Q: What does DFT-PBEsol give for rock-salt-structured MgO with Mg-site Be substitution (2 in 16 f.u.) (one quasi-random cell, (001) film at -1% biaxial strain, space group P1, pseudocubic axes a ≤ b) (remark: the same calculation in r2SCAN+rVV10 missed its lab check; r2SCAN+rVV10 missed a lab check of how strain shifts anatase's soft mode)?
A: The frequency of the a-polarised soft phonon is 453 1/cm, the frequency of the b-polarised soft phonon is 388 1/cm, the frequency of the soft mode polarized along c is 388 1/cm, the relative weight of the soft mode in the phonon part of the permittivity (E ∥ a) is 0.12, the fractional soft-mode contribution to ε_ion along b is 0.10 and the relative weight of the soft mode in the phonon part of the permittivity (E ∥ c) is 0.09.

Q: What does DFT (LDA) give for rutile TiO2 ((100) film strained 50% of the way to the lattice of IrO2, space group P42nm, the ideal rutile cell's axes) (remark: the same calculation in r2SCAN+rVV10 missed its lab check; functionals give different space groups; the cell is polar, so this may be a frozen ferroelectric's response; r2SCAN+rVV10 missed a lab check of how strain shifts anatase's soft mode; undoped rutile TiO2 comes out much too soft)?
A: The frequency of the a-polarised soft phonon is 142 1/cm, the frequency of the b-polarised soft phonon is 144 1/cm, the frequency of the soft mode polarized along c is 149 1/cm, the relative weight of the soft mode in the phonon part of the permittivity (E ∥ a) is 0.96, the fractional soft-mode contribution to ε_ion along b is 0.96 and the relative weight of the soft mode in the phonon part of the permittivity (E ∥ c) is 1.